pristine Mo(110), surface Mo atom (bonded to 10 Mo, and to Cl and Al of the adsorbate; 0.1 Å above the adsorbate-free surface's top heavy atom; one of 2 alike) beside reacted AlMeCl2 (split into CH3Al (on Mo) and 2 × Cl (on Mo)), adsorbed at an areal density of 0.89/nm²; r2SCAN+rVV10 (remark: other products may be lower); shortest bond length Mo-Mo: 2.67 Å; longest bond length Mo-Mo: 3.23 Å; bond length Mo-Cl (to the adsorbate): 2.57 Å; bond length Mo-Al (to the adsorbate): 2.67 Å